DFT results

## Zn2CdSeTe2 (P2), -1.2% strain applied along the [010] axis
LDA results
remark: without LO-TO splitting
highest optical phonon frequency at Γ: 216 cm-1

## CuPdYMg (F-43m)
PET-OMAD-S (machine-learned potential) results
remark: without LO-TO splitting
highest optical phonon frequency at Γ: 233 cm-1

## Al5GaPAs5 (P3m1)
r2SCAN results
remark: without LO-TO splitting
highest optical phonon frequency at Γ: 443 cm-1

## SrRhF6 (R-3)
SevenNet-l3i5 (machine-learned potential) results
remark: without LO-TO splitting
highest optical phonon frequency at Γ: 566 cm-1

## PbSnGe3Si3 (Pm), (001) in-plane biaxial strain of -1.6%
GFN1-xTB (tight binding) results
remark: without LO-TO splitting
highest optical phonon frequency at Γ: 340 cm-1

## α-SeO2, shear strain of +1.5% between the [110] and [001] directions
HSE06+D3(BJ) results
remark: without LO-TO splitting
highest optical phonon frequency at Γ: 972 cm-1

## Ga2In2S3Se (P3m1), at p = 1.5 GPa
rVV10 results
remark: without LO-TO splitting
highest optical phonon frequency at Γ: 318 cm-1

## L12 Ni3Ge (Pm-3m), +1.6% uniaxial strain along [111]
r2SCAN results
remark: without LO-TO splitting
highest optical phonon frequency at Γ: 298 cm-1